DFT results

[ωB97X-D3(BJ)] gas-phase oxidative addition WCp2 + N2H4 → W(NH2)2Cp2: first reactant's Hirshfeld charge on tungsten = 0.20 e, second-reactant N-N bond length for the bond that reacts = 1.42 Å, Mayer bond order of the reactive nitrogen–nitrogen bond in reactant 2 = 1.08, Hirshfeld atomic charge of N at the reaction center in reactant 2 = -0.23 e